First-principles data

HSE06 with spin-orbit coupling predicts that sulvanite-type copper niobium sulfide has a HSE06 k-linear spin-splitting coefficient at the CBM of 0.07 eV Å, a HSE06 overall share of conduction-band-edge spins along a single axis of 33 %, a HSE06+SOC band gap indirectness (E_dir − Eg) of 0.54 eV, a HSE06 VBM valley splitting of 0.000 meV, a HSE06 Rashba fraction of the CBM spin texture of 0.00 % and a Rashba contribution to the spin texture at the valence band edge (HSE06) of 0.00 %. BSE on r²SCAN predicts that Ag2InGaS4 (space group I-4) has a linear dichroism at the S 1s absorption edge of 0.06 Mb and a BSE core-exciton binding energy of the first S K-edge peak of -0.6 eV. r²SCAN+rVV10 predicts that antiperovskite Y3AlC has a formation energy per atom of -0.54 eV atom⁻¹. r2SCAN meta-GGA gives ZrSnO4 (space group P2/c) (temperature: 300, grain: 20) a max. principal κL (300 K, BTE, r2SCAN) of 13.79 W/m·K, an isotope-pure κph at T = 300 K, averaged over directions (BTE, r2SCAN) of 12.66 W/m·K, a 4ph scattering rate Γ_4ph normalised by the total rate for heat-carrying modes at 300 K (BTE with r2SCAN force constants) of 2.7 %, a phonon mean free path at 50% cumulative lattice thermal conductivity at 300 K (BTE, r2SCAN) of 48.2 nm, a κL along a at 300 K (BTE, r2SCAN) of 13.68 W/m·K and a κ_lat,b (300 K, BTE, r2SCAN) of 10.16 W/m·K. r2SCAN meta-GGA gives the (110) surface of chalcopyrite silver aluminum ditelluride a valence band maximum below the vacuum level of 5.62 eV. r2SCAN meta-GGA gives the (111) surface of calcium gallium sulfide (space group P21/c) (remark: perhaps lowered by a distortion) a surface energy of 0.57 J/m^2. r2SCAN meta-GGA predicts that the (11-20) surface of SnV6O12 (space group R-3) (remark: perhaps lowered by a distortion) has a surface energy of 0.95 J/m^2. Meep, on r²SCAN gives K2NiF4-type Ba2RuO4 an extinction ratio of the wire-grid polariser at a wavelength of 248 nm of 11.2 dB and a wire-grid transmission for the passed polarisation at 248 nm of 67 %.